{"compound": "amorphous Si0.9Zr0.1O2 on 4H-SiC", "method": "r²SCAN with hybrid band edges", "remark": "a learned potential made the glass", "Ev(4H-SiC) - Ev(Si0.9Zr0.1O2) [eV]": 3.56}
{"compound": "amorphous Si2Y2O7/4H-SiC interface", "method": "r²SCAN with hybrid band edges", "remark": "a learned potential made the glass", "Ev(4H-SiC) - Ev(Si2Y2O7) [eV]": 2.73}
{"compound": "MoV on amorphous ZrO2", "method": "r²SCAN with HSE06 band edges", "remark": "a learned potential made the glass; doubtful", "p-type Schottky barrier [eV]": 3.95}
{"compound": "BeY/amorphous Al2O3 stack", "method": "r²SCAN with HSE06 band edges", "remark": "a learned potential made the glass; doubtful", "p-type Schottky barrier [eV]": 4.94}
{"compound": "amorphous Al0.6Pr0.4O1.5/GaN interface", "method": "r²SCAN with hybrid band edges", "remark": "a learned potential made the glass; 4f levels left out", "Ev(GaN) - Ev(Al0.6Pr0.4O1.5) [eV]": 1.15}
{"compound": "amorphous Be0.6Ta0.4O1.6/GaN interface", "method": "r²SCAN with hybrid band edges", "remark": "a learned potential made the glass", "Ev(GaN) - Ev(Be0.6Ta0.4O1.6) [eV]": 1.26}
{"compound": "Ti3Nb/amorphous HfO2 stack", "method": "r²SCAN with HSE06 band edges", "remark": "a learned potential made the glass; doubtful", "p-type Schottky barrier [eV]": 4.25}
{"compound": "FePt(001) contact on Bi2OS2(001)", "method": "r²SCAN+rVV10 with HSE06 band edges", "remark": "this method failed a lab check: a barrier's change between two metals on one substrate", "p-type Schottky barrier [eV]": 1.68}
{"compound": "Pt3Ba/amorphous Al2O3 stack", "method": "r²SCAN with HSE06 band edges", "remark": "a learned potential made the glass; doubtful", "p-type Schottky barrier [eV]": 4.69}
{"compound": "Ag(110) contact on InSb(110), lattice match 2", "method": "r²SCAN+rVV10 with HSE06 band edges", "remark": "this method failed a lab check: a barrier's change between two metals on one substrate", "p-type Schottky barrier [eV]": 0.187}
{"compound": "PdSi(011) contact on Ge4As2Te7(0001)", "method": "r²SCAN+rVV10 with HSE06 band edges", "remark": "this method failed a lab check: a barrier's change between two metals on one substrate", "p-type Schottky barrier [eV]": 0.103}
{"compound": "Al3Mo/amorphous Al2O3 stack", "method": "r²SCAN with HSE06 band edges", "remark": "a learned potential made the glass; doubtful", "p-type Schottky barrier [eV]": 4.43}
{"compound": "W3Zr on amorphous ZrO2", "method": "r²SCAN with HSE06 band edges", "remark": "a learned potential made the glass; doubtful", "p-type Schottky barrier [eV]": 4.13}
{"compound": "Hf3Ba/amorphous SiO2 stack", "method": "r²SCAN with HSE06 band edges", "remark": "a learned potential made the glass; doubtful", "p-type Schottky barrier [eV]": 6.44}
{"compound": "Pt(111) contact on PbS(111), lattice match 4", "method": "r²SCAN+rVV10 with HSE06 band edges", "remark": "this method failed a lab check: a barrier's change between two metals on one substrate", "p-type Schottky barrier [eV]": -0.0128}
{"compound": "In(101)/1L PbI2", "method": "r²SCAN+rVV10 with HSE06 band edges", "remark": "this method failed a lab check: a barrier's change between two contacts, against spectra", "p-type Schottky barrier [eV]": 2.84}
{"compound": "CoTa/amorphous ZrO2 stack", "method": "r²SCAN with HSE06 band edges", "remark": "a learned potential made the glass; doubtful", "p-type Schottky barrier [eV]": 3.90}
{"compound": "Sc3Hf on amorphous HfO2", "method": "r²SCAN with HSE06 band edges", "remark": "a learned potential made the glass; doubtful", "p-type Schottky barrier [eV]": 4.56}
{"compound": "amorphous Si0.7Ti0.3O2 on GaN", "method": "r²SCAN with hybrid band edges", "remark": "a learned potential made the glass", "Ev(GaN) - Ev(Si0.7Ti0.3O2) [eV]": 2.42}
{"compound": "W3Ir on amorphous Al2O3", "method": "r²SCAN with HSE06 band edges", "remark": "a learned potential made the glass; doubtful", "p-type Schottky barrier [eV]": 4.16}
{"compound": "amorphous CaO/GaN interface", "method": "r²SCAN with hybrid band edges", "remark": "a learned potential made the glass", "Ev(GaN) - Ev(CaO) [eV]": 0.582, "experimental value": "the interface of GaN with CaO: valence band offset 1 eV (GaN's edge is the higher, film, XPS)"}
{"compound": "Mo/amorphous ZrO2 stack", "method": "r²SCAN with HSE06 band edges", "remark": "a learned potential made the glass; doubtful", "p-type Schottky barrier [eV]": 3.84}
{"compound": "amorphous Sr0.8Hf0.2O1.2/4H-SiC interface", "method": "r²SCAN with hybrid band edges", "remark": "a learned potential made the glass", "Ev(4H-SiC) - Ev(Sr0.8Hf0.2O1.2) [eV]": 1.96}
{"compound": "W3Hf/amorphous Al2O3 stack", "method": "r²SCAN with HSE06 band edges", "remark": "a learned potential made the glass; doubtful", "p-type Schottky barrier [eV]": 4.59}